rev-vdW-DF2 predicts that an adlayer of tmeda on Ni/Si-terminated NiSi(010) (axes b < a < c) (1.16 nm² cell, tmeda: tetramethylethylenediamine) (remark: a wider cell binds a lone adsorbate more strongly) has a work function for an areal density of 0.9 adsorbates per nm² of 3.04 eV and an average QTAIM (Bader) charge per adsorbate at 0.9 nm⁻² of -0.04 e.
rev-vdW-DF2 on r2SCAN+rVV10 geometries predicts that one triplet O2 molecule in HfSiO4 (amorphous) (at one cell's lowest site, centred 2.65 Å from the nearest atom of the undisturbed glass, closest contact O to O 2.74 Å) (remark: not checked against measurements; a learned potential made the glass; the search can miss sites where the gas takes an electron or reacts) has a binding energy of the dissolved species in the host (free gas as zero, negative if bound) of -0.04 eV.
LAK with a full core hole on r2SCAN geometries predicts that an O atom (neighbours Ga at 1.78 Å (which has 4 O), Zn at 2.03 Å (4 O), In at 2.07 Å (4 O)) in amorphous InGaZnO4 of low density (4.75 g/cm³) (defect-free, quenched sample 3, 1 eV broadening, energy scale calibrated to ZnO's measured peak) (remark: not checked against measurements; a learned potential made the glass) has an oxygen K-edge photoabsorption cross section at peak 1 of 3 of 0.69 Mb, a peak absorption cross section at the oxygen K edge (2nd peak out of 3) of 1.08 Mb and an O K-edge absorption cross section at the 3rd of 3 peaks of 0.47 Mb.
r2SCAN+rVV10//rev-vdW-DF2 predicts that the reaction SiH2F2* → SiH2F* + F* on Ir(111) (remark: the same calculation in rev-vdW-DF2 missed its lab check; it probably has a faster way to split; only an estimate, as no saddle converged; a reactant or product has no intact minimum) has a transition-state energy relative to the gas-phase reactant of -0.25 eV.
DFT-r2SCAN predicts that O-site C in ordered Hf0.5Zr0.5O2 (P21, #4) (an ordered alloy, on the 2a site with 2 Zr + 2 Hf + 4 O neighbours at a mean 2.38 Å) (remark: this charge state isn't settled) has a C local moment for q = +3 (PAW sphere) of 0.35 μB, a C local moment for q = +1 (PAW sphere) of 0.35 μB and a C local moment for q = -1 (PAW sphere) of 0.36 μB.
rev-vdW-DF2 predicts that the reaction Al(N(CH3)2)2(Cp)* → Al(N(CH3)2)(Cp)* + N(CH3)2* on Al-terminated Al3Ti(110) (remark: this method missed its lab check) has an activation energy from the adsorbed reactant of 0.43 eV and a transition-state energy relative to the gas-phase reactant of -2.30 eV.
HSE06 on r2SCAN geometries predicts that an O atom (bonded to 2 Ga and 1 Zn; 2.76 Å from the defect) at interstitial H (charge -1; as a hydroxyl; nearest metals Ga at 2.3 Å, Zn at 2.5 Å, Zn at 2.8 Å, Zn at 2.9 Å and Zn at 3.0 Å) in a-GaZnO (Ga:Zn = 1:1) (remark: such values missed their lab check; a learned potential made the glass; metals trap two of the electrons, and in HSE06 such forms are almost never as stable as charge +1; includes a lasting rearrangement of the glass) has a ¹⁷O quadrupole coupling C_Q (eQV_zz/h) of 4.95 MHz.
DFT-r2SCAN gives an O atom (of a hydroxyl; neighbours Ga at 1.97 Å (which has 4 O), Zn at 2.00 Å (4 O), Zn at 2.08 Å (4 O); H at 1.013 Å; 1.01 Å from the defect) at interstitial H (charge +1; as a hydroxyl; nearest metals Ga at 2.5 Å, Zn at 2.6 Å, Zn at 2.6 Å, Zn at 2.7 Å and Zn at 2.7 Å) in amorphous 1:3:2 indium-gallium-zinc oxide (remark: such values missed their lab check; a learned potential made the glass; the sign means little, as η is near 1) a ¹⁷O quadrupole coupling C_Q (eQV_zz/h) of -3.51 MHz and an asymmetry parameter η of the electric field gradient tensor of 0.91.
DFT-r2SCAN predicts that an H atom (neighbours Zn at 1.71 Å (which has 3 O), In at 2.07 Å (5 O); nearest O at 2.64 and 2.65 Å) at an O vacancy holding one H (charge +1; as H on metal; the missing O was bonded to 2 In, 1 Ga and 1 Zn; nearest metals Zn at 2.0 Å, In at 2.1 Å, Ga at 2.3 Å, In at 2.5 Å and Zn at 3.2 Å) in amorphous 3:1:2 indium-gallium-zinc oxide (remark: such values missed their lab check, which had only other elements; a learned potential made the glass) has a ²H quadrupolar coupling constant (C_Q) of 0.032 MHz and an asymmetry parameter η of the electric field gradient tensor of 0.67.
DFT-r2SCAN gives a freestanding 0.62 nm (010) film of Si2 Ti1 (Fddd, #70) (with a the shortest axis and c the longest, 9 atomic layers, both faces Si-terminated and cut 0.72 Å above the next Ti layer, 300 K, current along [10-1]) (remark: not checked against measurements) a ballistic-limit G/W of 3.70 G₀/nm, a ballistic conductance per unit cross-sectional area of 0.465 ×10¹⁵ S/m², a ratio of ballistic conductance per cross-sectional area to that of the bulk of 0.797 and an electrical conductivity normalized to the bulk value for the same constant relaxation time of 0.440.
optB88-vdW//r2SCAN+rVV10 gives the reaction [C5H7O2]* + HfCl4 → Cl* + [C5H7O2]HfCl3* at a full inhibitor layer of acetylacetone (enol) (bound by Hacac + OH* → C5H7O2* + H2O; 3.1 per nm²) on a-Ta2O5 with an OH site density of 4.7 sites/nm² (1.27 nm² cell) (remark: not checked against measurements; from a constrained structure, not a true saddle; one patch of a glass that a learned potential made; the slab has a lower form; the top may be a constrained point on the way into the layer) a ΔE_TS (vs. separated reactants) of -0.56 eV.
r2SCAN+rVV10 predicts that the reaction Si-O + HCl → Si-Cl + H-O of one molecule with one Si-O bond in organosilicate glass (SiCOH) in porous form (methyl:Si = 2:3, cell formula Si27C18O45H54) (at one 1.64 Å bond picked for a low transition state, with the attacked Si bonded to 3 O and 1 C, and the leaving O to 2 Si at an angle of 133° to the bond) (remark: not checked against measurements; the glass is a bond-switching model) has a ΔE(free molecule + empty glass → pre-reaction complex) of -0.42 eV.
rev-vdW-DF2 gives gaseous In(C13H20N2O2)Cl (C13H20N2O2 has SMILES CC([O-])=CC(C)=NCCCN=C(C)C=C(C)[O-]) (from the crystal with space group P-1, 4 formula units per primitive cell) a dipole moment magnitude of 6.70 D, an average indium–chlorine bond length of 2.384 Å, an average indium–oxygen bond length of 2.138 Å and an average indium–nitrogen bond length of 2.213 Å.
ωB97M-V/SMD//B3LYP-D4 gives the aqueous cleavage of the Si-O bond of Si(OH)3-OH by acid hydrolysis with H3O⁺ (3 further explicit waters, etchant at 1 mol/L, associative path) (remark: this method missed its lab check; probably too high, as the hydronium must stay beside the bond) a gas-phase electronic term ΔE‡_gas of the Gibbs energy of activation at 25 °C of -49.2 kJ/mol, an implicit-solvent correction to the activation free energy at 25 °C of 53.2 kJ/mol, a ΔZPVE term in ΔG‡ (25 °C) of 8.0 kJ/mol, a thermal enthalpy contribution to the Gibbs free energy of activation at 25 °C of -5.1 kJ/mol and an entropy correction (-TΔS) to the Gibbs activation energy at 25 °C of 60.3 kJ/mol.
DFT-r2SCAN gives the O-H pair (O_P–H_i) in cubic InP (F-43m, #216) (charge +2, atom: O with 1 H at 0.98 Å and 2 In at 2.29 Å, part of the defect) a ground-state partial charge on oxygen from Bader analysis of -1.23 e.
HSE06 on r2SCAN geometries predicts that an O atom (bonded to 2 In and 1 Ga; to 2 In, 1 Ga and 1 Zn without the defect; 2.80 Å from the defect) at an O vacancy holding two H (charge 0; as two H on metals; the missing O was bonded to 3 In and 1 Ga; nearest metals Ga at 1.9 Å, In at 2.3 Å, In at 2.6 Å, In at 2.6 Å and Ga at 3.3 Å) in amorphous 2:1:2 indium-gallium-zinc oxide (remark: such values missed their lab check; a learned potential made the glass) has a ¹⁷O quadrupole coupling C_Q (eQV_zz/h) of 3.59 MHz.
transition-state theory on HSE06-D3(BJ)//r2SCAN+rVV10 gives the etch step *Hf + *OH + HBr(g) → *Hf-Br + H2O(g) (HBr turning OH into H2O; once the site has reacted with 1 HBr) on uncovered amorphous HfO2 surface (1.19 nm² cell) (remark: not checked against measurements; one patch of a glass that a learned potential made; the barrier may be largely the molecule's release from another site; the products lie above the transition state) a log10(rate/s⁻¹) per free site, from the gas at 1 Torr and 250 °C of -4.2, a log10(rate/s⁻¹) per free site, from the gas at 1 Torr and 600 °C of -1.4, a log10 of the rate constant (s⁻¹) from the adsorbed state at 25 °C of -11.3, a log10 of the rate constant (s⁻¹) from the adsorbed state at 250 °C of -1.0 and a log10 of the rate constant (s⁻¹) from the adsorbed state at 600 °C of 4.4.
r2SCAN ΔSCF on HSE06 geometries predicts that the mean line of the regular O atoms inside the amorphous SiO2 in a stack of monoclinic ZrO2(001) slab supported on non-crystalline SiO2 (remark: one small model of the interface; includes this model's interface dipole) has a core-level O 1s binding energy (from the valence band maximum of monoclinic ZrO2, calibrated to one measured line) of 529.97 eV.
RPBE//r2SCAN+rVV10 predicts that the reaction 2 Sb (top layer) → Sb2(g) + a dimer vacancy (desorption of a group V dimer) at the two atoms of one dimer (bare Sb and bare Sb) on clean Ge(001)-2x1, Sb top layer (2.56 nm² cell) (remark: not checked against measurements; for the first to leave a perfect terrace) has an energy change of reaction, final state = separated products of 3.15 eV.
r2SCAN+rVV10 gives AlCl3/O-terminated TiN(111), O filling the next N layer, one in three O bearing H (coverage 1.08 per nm², intact) (remark: not checked against measurements; an idealized termination; counts from the monomer, though the vapour can be largely dimers) an energy of adsorption, negative when adsorption is favorable of -2.54 eV.
r2SCAN+rVV10 gives the reaction Y-O + H2O → Y-OH + H-O of one molecule with one Y-O bond in amorphous Y2O3 (at one 2.32 Å bond picked for a low transition state, with the attacked Y bonded to 6 O, and the leaving O to 3 Y at angles of 96° and 131° to the bond) (remark: this method missed its lab check on reaction energies; a learned potential made the glass; other bonds change too; the search is unsure in glasses with a metal; the molecule falls apart with no barrier) a reaction energy ΔE referenced to the isolated molecule and the bare glass, negative if favorable of -1.37 eV.
r2SCAN+rVV10 gives polar orthorhombic (Pca21) ZrO2 with Ti on 6.25% of the cation sites (clamped to the polar phase's (111) plane at +3% biaxial strain, in its own lowest orientation, one quasi-random Zr30Ti2O64 cell) (remark: the best-oriented polar phase is strongly distorted) a volume/cation of 34.77 Å3 and a half the trace of the in-plane stress tensor (tensile positive) of 6.0 GPa.
CCSD(T)//PBE0-D3(BJ) gives the gas-phase reaction Rh(iPr-amd)(CO)2 + H2 → RhH(CO)2 + HiPr-amd (iPr-amd: N,N'-diisopropylacetamidinato) (remark: not checked against measurements) an enthalpy of reaction at 298 K of 151.9 kJ/mol.
DFT-r2SCAN predicts that the Zn-Ni pair (Zn_Si–Ni_i) in diamond cubic Si (net spin 2 μB at charge 0 and 1 μB at charge -1) (remark: the spin is unsure; such values missed their lab check) has a luminescence band width at 0 K for capture of an electron by the defect with charge 0 of 0.08 eV and an emission FWHM at 0 K for hole capture in charge state -1 of 0.09 eV.